First-principles data

P63/mmc C(0001) grown on Pm-3m BaSnO3(100); r2SCAN+rVV10 (remark: this method failed a lab check: work of separation); interfacial work of separation: 0.448 J m⁻²
P42/mnm ZnF2(100) grown on C2/c LuNbO4(110); r2SCAN+rVV10; interfacial work of separation: 1.23 J m⁻²; closest atomic contact across the interface: 1.93 Å; potential step due to the interface dipole: 1.33 eV
I4/mmm Ba3In2O6(001) grown on I-43m Ca4Al6O13(100); r2SCAN+rVV10; interfacial work of separation: 1.28 J m⁻²; closest atomic contact across the interface: 1.77 Å; potential step due to the interface dipole: 0.408 eV
P63/mmc Sr(0001) grown on Cmcm ZrSi2(001); r2SCAN+rVV10; interfacial work of separation: 1.52 J m⁻²; closest atomic contact across the interface: 2.91 Å; contact potential difference: -1.58 eV
F-43m BeS(110) grown on Pca21 ZrO2(100); r2SCAN+rVV10; interfacial work of separation: 0.759 J m⁻²; closest atomic contact across the interface: 1.60 Å; potential step due to the interface dipole: 0.565 eV
Cmc21 Zn2PN3(100) grown on R3m InGaZnO4(11-20); r2SCAN+rVV10; interfacial work of separation: 1.16 J m⁻²; closest atomic contact across the interface: 2.01 Å; potential step due to the interface dipole: -0.169 eV
P63/mmc Ti(0001) grown on Pnma Ca2SiO4(010); r2SCAN+rVV10 (remark: this method failed a lab check: work of separation); interfacial work of separation: 1.58 J m⁻²
F-43m CdTe(100) grown on I-42d CuInTe2(001), coincidence cell 2; r2SCAN+rVV10; interfacial work of separation: 1.54 J m⁻²; closest atomic contact across the interface: 2.57 Å; potential step due to the interface dipole: -0.00153 eV
Fm-3m NaCl(100) on I-42m Cu2CdSnS4(001); r2SCAN+rVV10; interfacial work of separation: 0.362 J m⁻²; closest atomic contact across the interface: 2.79 Å; potential step due to the interface dipole: -0.666 eV
P-3m1 MgBr2(0001) grown on Pnma GeSe(100); r2SCAN+rVV10; interfacial work of separation: 0.227 J m⁻²; closest atomic contact across the interface: 3.51 Å; potential step due to the interface dipole: -0.131 eV
Fm-3m SrF2(110) grown on Pm-3m BaZrO3(110); r2SCAN+rVV10; interfacial work of separation: 0.988 J m⁻²; closest atomic contact across the interface: 2.26 Å; potential step due to the interface dipole: -3.20 eV
Pt(001) coating on KBr(110); r2SCAN+rVV10 (remark: this method failed a lab check: a work of adhesion's change between two substrates); interfacial work of separation: 0.690 J m⁻²; work of adhesion (capped at twice the metal surface energy): 0.693 J m⁻²; equilibrium contact angle: 136 deg